Simulation summary

CF3CHCHC(CF3)O_ads → CF3CCHC(CF3)O_ads + H_ads on aluminum-terminated theta-phase CuAl2(001) by harmonic transition-state theory on r2SCAN+rVV10//rev-vdW-DF2 (remark: the same calculation in rev-vdW-DF2 missed its lab check on barriers) -> log10(k_f/s⁻¹) at 200 °C -1.0, log10(k_f/s⁻¹) at 300 °C 1.6, log10(k_f/s⁻¹) at 400 °C 3.4, log10 of the reactive uptake coefficient per gas-surface collision at T = 300 °C 0.0
Langmuir–Hinshelwood step NH3* + O* → NH2* + OH* on the (111) surface of Rh precovered with 9.9 O per nm², simulation cell of 1.01 nm² in the surface plane by harmonic transition-state theory on rev-vdW-DF2 (remark: this method missed its lab check on clean surfaces' barriers; the layer rearranges into a higher form than its reference, and a lower one may exist; the search may have missed a lower arrangement of the layer) -> log10(k_f/s⁻¹) at 200 °C, per site at unit coverages 0.0, log10(k_f/s⁻¹) at 300 °C, per site at unit coverages 2.3, log10(k_f/s⁻¹) at 400 °C, per site at unit coverages 3.9, log₁₀(k_−1/s⁻¹), reverse step, per site with θ = 1 for each reacting adsorbate, T = 300 °C 7.5
AlH2(CH2CHCH2)* dissociation to AlH(CH2CHCH2)* + H* on the NiAl(110) surface exposing both Al and Ni by harmonic transition-state theory on optB88-vdW//rev-vdW-DF2 (remark: the same calculation in rev-vdW-DF2 missed its lab check on barriers) -> log10(k_f/s⁻¹) at 200 °C 12.5, log10(k_f/s⁻¹) at 300 °C 12.8, log10(k_f/s⁻¹) at 400 °C 12.9, log₁₀(k_−1/s⁻¹), reverse step, per site with θ = 1 for each reacting adsorbate, T = 300 °C 11.4, log10 of the reactive uptake coefficient per gas-surface collision at T = 300 °C 0.0
reaction IrCp(CO)* → Ir(CO)* + (Cp)* on Al/Ir-terminated IrAl(110) by harmonic transition-state theory on rev-vdW-DF2 (remark: this method missed its lab check on barriers) -> log10(k_f/s⁻¹) at 200 °C 2.7, log10(k_f/s⁻¹) at 300 °C 4.5, log10(k_f/s⁻¹) at 400 °C 5.7, log₁₀(k_−1/s⁻¹), reverse step, per site with θ = 1 for each reacting adsorbate, T = 300 °C 9.0
the reaction Ta(NH2)Cl4* → Ta(NH)Cl4* + H* on N-terminated ε-TaN(10-11) by harmonic transition-state theory on RPBE//rev-vdW-DF2 (remark: a bond is so stretched that an adsorbate may be little more than its pieces; a lower path, on which other bonds change too, may exist; the barrier may be far too high, as the path may not begin at the reactant's lowest pose) -> log10(k_f/s⁻¹) at 200 °C 1.2, log10(k_f/s⁻¹) at 300 °C 3.4, log10(k_f/s⁻¹) at 400 °C 4.9, log₁₀(k_−1/s⁻¹), reverse step, per site with θ = 1 for each reacting adsorbate, T = 300 °C -8.7
the reaction Ru(CO)* → Ru* + CO* on Al-terminated RuAl(100) by harmonic transition-state theory on r2SCAN+rVV10//rev-vdW-DF2 (remark: the same calculation in rev-vdW-DF2 missed its lab check on barriers) -> log10(k_f/s⁻¹) at 200 °C -9.0, log10(k_f/s⁻¹) at 300 °C -5.4, log10(k_f/s⁻¹) at 400 °C -2.8, log₁₀(k_−1/s⁻¹), reverse step, per site with θ = 1 for each reacting adsorbate, T = 300 °C 7.3
*CHC → *CH + *C on β-Mo2N(001) (Mo/N-terminated) by harmonic transition-state theory on RPBE//rev-vdW-DF2 (remark: the saddle has no imaginary mode on a rigid slab; a much lower path may exist) -> log10(k_f/s⁻¹) at 200 °C -5.2, log10(k_f/s⁻¹) at 300 °C -2.1, log10(k_f/s⁻¹) at 400 °C 0.0, log₁₀(k_−1/s⁻¹), reverse step, per site with θ = 1 for each reacting adsorbate, T = 300 °C -11.7
surface step NH3* + I* ⟶ NH2* + HI* on Al3Ti(110) terminated by Al by harmonic transition-state theory on r2SCAN+rVV10//rev-vdW-DF2 (remark: the same calculation in rev-vdW-DF2 missed its lab check on barriers; a lower minimum lies just before the saddle) -> log10(k_f/s⁻¹) at 200 °C, per site at unit coverages -3.2, log10(k_f/s⁻¹) at 300 °C, per site at unit coverages -0.6, log10(k_f/s⁻¹) at 400 °C, per site at unit coverages 1.2
*COOH → *CO2 + *H over Ir(211) by harmonic transition-state theory on r2SCAN+rVV10//rev-vdW-DF2 (remark: the same calculation in rev-vdW-DF2 missed its lab check on barriers) -> log10(k_f/s⁻¹) at 200 °C 3.6, log10(k_f/s⁻¹) at 300 °C 5.3, log10(k_f/s⁻¹) at 400 °C 6.5, log₁₀(k_−1/s⁻¹), reverse step, per site with θ = 1 for each reacting adsorbate, T = 300 °C 3.3
the reaction CH2NH* → CH2* + NH* on Si-terminated Mo5Si3(110) by harmonic transition-state theory on r2SCAN+rVV10//rev-vdW-DF2 (remark: the same calculation in rev-vdW-DF2 missed its lab check on barriers; a much lower path may exist) -> log10(k_f/s⁻¹) at 200 °C -4.6, log10(k_f/s⁻¹) at 300 °C -1.4, log10(k_f/s⁻¹) at 400 °C 0.8, log₁₀(k_−1/s⁻¹), reverse step, per site with θ = 1 for each reacting adsorbate, T = 300 °C -7.3, log10 of the reactive uptake coefficient per gas-surface collision at T = 300 °C 0.0
BH3(ads) → BH2(ads) + H(ads) on Mo(110) at a Cl precoverage of 5.3 nm⁻², simulation cell of 1.12 nm² in the surface plane by harmonic transition-state theory on RPBE//rev-vdW-DF2 -> log10(k_f/s⁻¹) at 200 °C 12.0, log10(k_f/s⁻¹) at 300 °C 12.3, log10(k_f/s⁻¹) at 400 °C 12.5
Al(CH3CH(CH2)CH3)(Me-amd) dissociation to Al(CH3CH(CH2)CH3) + Me-amd on RhAl(110) (Al/Rh-terminated, all species adsorbed), Me-amd: N,N'-dimethylacetamidinate by harmonic transition-state theory on optB88-vdW//rev-vdW-DF2 (remark: the same calculation in rev-vdW-DF2 missed its lab check on barriers; DFT didn't follow the whole path) -> log10(k_f/s⁻¹) at 200 °C 6.6, log10(k_f/s⁻¹) at 300 °C 7.6, log10(k_f/s⁻¹) at 400 °C 8.4, log₁₀(k_−1/s⁻¹), reverse step, per site with θ = 1 for each reacting adsorbate, T = 300 °C 10.6